Within rev-vdW-DF2, the band of the torsion of SiH2 bonded to Si (mixed with the motion of the slab's own bonds; the lower in wavenumber of 2 such; one mode per cell) at the reacting site after the step Si2H6(g) → Si2H5* + H* (at the two atoms of one dimer (bare Si and bare Ge)) on clean Si(001)-2×1 (2.4 nm² cell) (remark: not checked against measurements; the product may have lower forms; less sure, as it couples to atoms that were held) is found to have an infrared intensity (per cell, field normal to the surface) of 0.1 km/mol. The reaction [C2F3O2]* + MoO2Cl2 → Cl* + [C2F3O2]MoO2Cl at a full inhibitor layer of CF3COOH (bound by CF3COOH + NH2* → C2O2F3* + NH3; 3.4 per nm²) on a-Si3N4 with 4.3 NH2/nm² and 4.3 NH/nm² (1.16 nm² periodic slab, gas held at 10 Pa) was studied in transition-state theory on HSE06-D3(BJ)//r²SCAN+rVV10 (remark: not checked against measurements; its edge-sharing tetrahedra may be unusually reactive; one patch of a glass that a learned potential made; the slab has a lower form; with estimated vibrations), where its log10 of the net rate per site in s⁻¹, ignoring competing reactions (250 °C) equals -13.2, its log10 of the net rate per site in s⁻¹, ignoring competing reactions (400 °C) equals -10.4 and its log10 of the net rate per site in s⁻¹, ignoring competing reactions (550 °C) equals -8.6. Within r²SCAN, S on Ge's site next to interstitial O in diamond-cubic Ge (Fd-3m) (at the measured lattice, charge 0, C1 symmetry, local vibrational mode: the 2nd highest of 4) is found to have a harmonic wavenumber of 464 cm-1, a harmonic wavenumber (64-site cell, one k-point) of 453 cm-1 and a harmonic wavenumber (¹⁸O in place of ¹⁶O at the defect's O) of 448 cm-1. Within ωB97M-V//r²SCAN+rVV10, the reaction O-H* + O-ZrCl3* → (O)2ZrCl2* + HCl (later ligand exchange; following O-H* + ZrCl4 → O-ZrCl3* + HCl; the grafted Zr is bonded to one O and one OH of the surface) on amorphous InGaZnO4 with 6.9 OH/nm² (slab model with a 1.16 nm² lateral cell) (remark: not checked against measurements; one patch of a glass that a learned potential made) is found to have a reaction energy (to the separated products) of 1.43 eV. Within LAK + Landauer transport, copper on the Al sublattice at the Σ3 (111)[1-10] symmetric tilt grain boundary in RuAl with the CsCl structure (GB solute coverage = 3.24 atoms nm⁻²) (remark: the same calculation in r2SCAN missed its lab check on pure metals' clean boundaries; may not be converged) is found to have a specific resistance added to the clean boundary's of -0.23 fΩ m², a specific resistance of 1.30 fΩ m², a mean electron reflection probability of 64.4 % and a Landauer conductance per area of 0.4942 ×10¹⁵ S/m². Within transition-state theory on r²SCAN+rVV10, tricarbonyl(trimethylenemethane)ruthenium adsorbed on a full inhibitor layer of HCOOH (bound by HCOOH + OH* → CHO2* + H2O; 1.4 per nm²), less one molecule per cell, on methylated amorphous SiO2 as a model for SiOCH, with 2.8 Si–CH3 nm⁻² and 1.4 OH nm⁻² (1.45 nm² of surface per supercell) (remark: not checked against measurements; one patch of a glass that a learned potential made; the slab may have a lower form; with estimated vibrations) is found to have a log10 of the rate constant of molecular desorption in s⁻¹ (150 °C) of 12.5. The reaction Ru(EtCp)(NC4H4) → C11H12NRu* + H* (by C-H scission; Ru(EtCp)(NC4H4) = (ethylcyclopentadienyl)(pyrrolyl)ruthenium) at a full inhibitor layer of aniline (bound by aniline → C6H6N* + ½ H2; 1.9 per nm²) on clean (0001) facet of Ru (1.57 nm² of surface per supercell) was studied in optB88-vdW//r²SCAN+rVV10 (remark: not checked against measurements; a spectator ligand has slipped on or left its metal; no path to this product was searched; the inhibitors move aside, over an unknown barrier), where its reaction energy (from the separated reactants to the adsorbed products) equals -1.52 eV. Within ωB97M-V/SMD//B3LYP-D4 with no outer waters, the aqueous conversion of [Ru(C2H6O2)(H2O)4]³⁺ (octahedral, doublet, ligand bound by 2 alcohol OH, protonated at coordinated alcohol O ×2) to [Ru(C2H6O2)(H2O)5]³⁺ (octahedral, doublet, ligand bound by 1 alcohol OH, protonated at alcohol O and coordinated alcohol O) (balanced by liquid water; ligand, in any protonation state: ethylene glycol) (remark: not checked against measurements) is found to have a standard Gibbs energy change at 25 °C of -0.7 kJ/mol. A Mo atom (bonded to 6 F) of intact adsorbed MoF6 on uncovered (111) face of copper (surface coverage 1.14 nm⁻²) was studied in PBEsol ΔSCF on r²SCAN+rVV10 geometries (remark: not checked against measurements; about the mean of a spin-split line; less sure for a transition metal in a compound), where its core-level Mo 3d5/2 binding-energy shift (relative to Mo bonded to 6 F in gaseous MoF6, after adding the adsorbate-free surface's work function) equals -8.00 eV. the gas-phase ion-pair formation e⁻ + FCO → CO⁺ + F⁻ + e⁻ was studied in CCSD(T)//ωB97X-D3(BJ) (remark: not checked against measurements), where its thermochemical threshold energy at 0 K equals 12.06 eV. the gas-phase DEA reaction MoF4Cl + e⁻ → MoF4⁻ + Cl was studied in ωB97M-V//ωB97X-D3(BJ) (remark: not checked against measurements), where its thermochemical threshold energy at 0 K equals 0.11 eV. Within harmonic transition-state theory on RPBE//rev-vdW-DF2, the reaction AlH(CH3)F* → AlH(CH3)* + F* on Al-terminated Al3Ta(110) is found to have a log10 of the forward rate constant in s⁻¹ (200 °C) of 7.3, a log10 of the forward rate constant in s⁻¹ (300 °C) of 8.4, a log10 of the forward rate constant in s⁻¹ (400 °C) of 9.1, a log10 of the backward rate constant in s⁻¹ (300 °C, per site at unit coverages) of 12.8 and a log10 of the reaction probability per collision from the gas (300 °C) of 0.0.